Si: silicon with 1 Au, 2 C and 2 H added, and 2 Si removed, structure a42ed1 | PBEsol | E − E_start: -2.15 eV